Calculated properties

1. Fe1 Ni2 S3 (C222₁, No. 20): r2SCAN calculated band gap E_g 0.39 eV
2. germanium(IV) nitride (Ge₃N₄) (I4̄3d, No. 220), (321) surface plane: r2SCAN surface energy per unit area 2.08 J m-2